First-principles data

transition-state theory on optB88-vdW//r²SCAN+rVV10 run on SiOCH model surface of methylated a-SiO2 (2.8 Si-CH3/nm², 1.4 OH/nm²), reaction C3H9Si* + H2O → C3H10OSi + H* at a full inhibitor layer of (dimethylamino)trimethylsilane (bound by SiMe3(NMe2) + H* → SiC3H9* + C2H7N; 0.7 per nm²), 1.45 nm² cell, gas at 10 Pa (remark: r2SCAN+rVV10 missed its lab check on layers' densities and losses; one patch of a glass that a learned potential made; the slab may have a lower form) finished: Arrhenius activation energy at 250 °C, relative to the adsorbed state = 1.35 eV, log10(k/s⁻¹) from the adsorbed state at 250 °C = -3.3, log10 kr (reverse reaction, kr in s⁻¹) at 250 °C = -3.1, Ea,des of the gaseous product at 250 °C (Arrhenius) = 0.97 eV, log10 of the rate coefficient for desorption of the gaseous product in s⁻¹ at 250 °C = 8.2, lg of the reactive collision probability at the surface at 250 °C = -15.5
transition-state theory on optB88-vdW//r²SCAN+rVV10 run on amorphous Si3N4 with 4.3 NH2 and 4.3 NH per nm², reaction N-H* + SiCl4 → N-SiCl3* + HCl, 1.16 nm² cell, gas at 10 Pa (remark: r2SCAN+rVV10 missed its lab check on sticking probabilities; includes a surface proton's move; its edge-sharing tetrahedra may be unusually reactive; one patch of a glass that a learned potential made; the slab has a lower form) finished: Arrhenius activation energy at 250 °C, relative to the adsorbed state = 0.62 eV, log10(k/s⁻¹) from the adsorbed state at 250 °C = 7.0
transition-state theory on r²SCAN+rVV10 run on amorphous HfO2 with 6.7 OH/nm², reaction O-H* + Ru(EtCp)2 → O-Ru(EtCp)* + EtCpH (Ru(EtCp)2 = bis(ethylcyclopentadienyl)ruthenium) at a full inhibitor layer of trimethoxy(propyl)silane (bound by Si(nPr)(OMe)3 + H* → SiC5H13O2* + CH4O; 2.5 per nm²), 1.19 nm² cell, gas at 10 Pa (remark: not checked against measurements; from a constrained structure, not a true saddle; one patch of a glass that a learned potential made; with estimated vibrations) finished: Arrhenius activation energy at 250 °C, relative to the adsorbed state = 4.62 eV, log10(ν / s⁻¹) of the reaction out of the adsorbed state at 250 °C = 12.5, log10(k/s⁻¹) from the adsorbed state at 250 °C = -32.0, lg of the reactive collision probability at the surface at 250 °C = -44.2
transition-state theory on optB88-vdW//r²SCAN+rVV10 run on bare Ru(0001) surface, reaction Hf(OiPr)4 → C12H27HfO4* + H* (by C-H scission; Hf(OiPr)4 = tetraisopropoxohafnium) at a full inhibitor layer of butanethiol (bound by BuSH → C4H9S* + ½ H2; 5.7 per nm²), less one molecule per cell,, 1.57 nm² cell, gas at 10 Pa (remark: not checked against measurements; an unconfirmed saddle; with estimated vibrations) finished: Arrhenius activation energy at 250 °C, relative to the adsorbed state = 1.15 eV, log10(k/s⁻¹) from the adsorbed state at 250 °C = 0.3, log10 kr (reverse reaction, kr in s⁻¹) at 250 °C = 9.8, lg of the reactive collision probability at the surface at 250 °C = -7.4
transition-state theory on r²SCAN+rVV10 run on bare W(110) surface, reaction HfCl4 → HfCl4* (between the inhibitors) at a full inhibitor layer of butyl(dimethylamino)dimethylsilane (bound by SiMe2(nBu)(NMe2) → SiC8H20N* + ½ H2; 2.0 per nm²), less one molecule per cell,, 1.48 nm² cell, gas at 10 Pa (remark: not checked against measurements; from a constrained structure, not a true saddle; the top may be a constrained point on the way into the layer; with estimated vibrations) finished: Arrhenius activation energy at 250 °C, relative to the adsorbed state = 0.08 eV, log10(ν / s⁻¹) of the reaction out of the adsorbed state at 250 °C = 12.1, log10(k/s⁻¹) from the adsorbed state at 250 °C = 11.3, log10 kr (reverse reaction, kr in s⁻¹) at 250 °C = -9.3, lg of the reactive collision probability at the surface at 250 °C = -0.7
transition-state theory on optB88-vdW//r²SCAN+rVV10 run on bare (100) face of TiN, reaction MoCl5 → MoCl4* + Cl* at a full inhibitor layer of butylphosphonic acid (bound by BuPO3H2 → PC4H10O3* + ½ H2; 5.6 per nm²), 1.78 nm² cell, gas at 10 Pa (remark: not checked against measurements; a surface atom is drawn up, over an unknown barrier; from a constrained structure, not a true saddle; the adsorbed precursor is ionized, so this holds only at about one per cell; with estimated vibrations) finished: Arrhenius activation energy at 400 °C, relative to the adsorbed state = 6.07 eV, log10(k/s⁻¹) from the adsorbed state at 400 °C = -34.7
transition-state theory on HSE06-D3(BJ)//r²SCAN+rVV10 run on amorphous Al2O3 with 7.2 OH/nm², reaction O-H* + HfCl4 → O-HfCl3* + HCl at a full inhibitor layer of (dimethylamino)trimethylsilane (bound by SiMe3(NMe2) + H* → SiC3H9* + C2H7N; 2.7 per nm²), less one molecule per cell,, 1.11 nm² cell, gas at 10 Pa (remark: not checked against measurements; one patch of a glass that a learned potential made; the slab has a lower form; with estimated vibrations) finished: Arrhenius activation energy at 250 °C, relative to the adsorbed state = 0.97 eV, log10(k/s⁻¹) from the adsorbed state at 250 °C = 3.8, log10 kr (reverse reaction, kr in s⁻¹) at 250 °C = 11.8, lg of the reactive collision probability at the surface at 250 °C = 0.0